1. Si3N4/Si(001) interface, interstitial H (charge +1; 0.9 Å into the amorphous Si3N4 from the interface; nearest its centre are H at 0.0 Å, N at 1.0 Å and N at 2.3 Å) in a stack: PBEsol on HSE06 geometries (remark: atoms' shifts narrowly missed their lab check; one small model of the interface; a bond of the stack has broken) initial-state shift in the 1s binding energy of one nitrogen atom caused by the defect centered 1.0 Å away 0.58 eV, initial-state shift in the 1s binding energy of one nitrogen atom caused by the defect centered 2.3 Å away 0.42 eV, mean initial-state Si 2p core-level shift (CLS) in binding energy due to the defect for 2 atoms at 2.3 Å from its centre 0.41 eV, initial-state shift in the 1s binding energy of one nitrogen atom caused by the defect centered 2.7 Å away 0.58 eV, initial-state shift in the 1s binding energy of one nitrogen atom caused by the defect centered 2.8 Å away 0.31 eV, initial-state shift in the 1s binding energy of one nitrogen atom caused by the defect centered 2.9 Å away 0.35 eV
2. metal-insulator-metal stack (monoclinic HfO2(001), TaN(001) electrodes), interstitial H (1.8 Å into the monoclinic HfO2(001) from the electrode's outer plane; nearest its centre are H at 0.0 Å, Ta at 1.9 Å and Hf at 2.0 Å) in a stack: PBEsol on r²SCAN geometries (remark: atoms' shifts narrowly missed their lab check; one small model of the interface; the stack has a lower, rebuilt form) initial-state shift in the 1s binding energy of one nitrogen atom caused by the defect centered 2.8 Å away 0.09 eV, initial-state shift in the 1s binding energy of one oxygen atom caused by the defect centered 2.8 Å away -0.01 eV, initial-state shift in the 1s binding energy of one oxygen atom caused by the defect centered 2.9 Å away 0.10 eV, initial-state shift in the 1s binding energy of one nitrogen atom caused by the defect centered 3.0 Å away -0.16 eV, initial-state shift in the 1s binding energy of one oxygen atom caused by the defect centered 3.1 Å away 0.02 eV, initial-state shift in the 1s binding energy of one oxygen atom caused by the defect centered 3.2 Å away 0.12 eV
3. Si2N2O/Si(001) interface, O vacancy (charge 0; 2.8 Å into the amorphous Si2N2O from the interface; nearest its centre are Si at 1.3 Å, Si at 1.4 Å and O at 2.3 Å) in a stack: PBEsol on HSE06 geometries (remark: atoms' shifts narrowly missed their lab check; one small model of the interface) defect-induced N 1s BE shift without final-state effects (one atom 3.4 Å from the defect center, higher signed value of the 2 site types there) 0.04 eV, initial-state shift in the 1s binding energy of one oxygen atom caused by the defect centered 3.4 Å away 0.00 eV, initial-state shift in the 2p binding energy of one silicon atom caused by the defect centered 3.5 Å away -0.02 eV